At the r2SCAN level, Mg₂Cu₂Ga₃ intermetallic (space group #12) shows a modulus of rigidity of 40.1 GPa, a Young's modulus of elasticity of 104 GPa, a Poisson's ratio ν of 0.29, a density of 5.69 g/cm3, a hydrostatic bulk modulus of 81.2 GPa and a universal anisotropy factor AU of 0.82.